DFT results

Within r2SCAN+rVV10, a shorted capacitor of wurtzite Al0.75Y0.25N (0001) between Ta-ended TaC(111) electrodes (8 cation planes thick, ordered alloy with zigzag chains of the rarer cation, rock-salt TaC strained to fit the film, abrupt single-domain model, at the interface that the polarization points away from) (remark: not checked against measurements; the electrode is strained by up to 6.2%) is found to have a 2D density of N(film)···Ta(electrode) close contacts of 10.7 per nm², a minimum d(N–Ta) across the interface (film N, electrode Ta) of 2.05 Å, a mean separation of film N and electrode Ta atoms in contact across the interface of 2.09 Å, a 2D density of Al(film)···Ta(electrode) close contacts of 24.2 per nm², a minimum d(Al–Ta) across the interface (film Al, electrode Ta) of 3.16 Å and a mean separation of film Al and electrode Ta atoms in contact across the interface of 3.25 Å.